Simulation summary

- half-Heusler NiScSb [#216]: r2SCAN meta-GGA calculated Eg (direct) 1.340 eV
- ordered W₀.₅Mo₀.₅O₃ [#129], (001) plane strained biaxially by +0.5%: DFT (PBE) calculated Eg (direct) 0.182 eV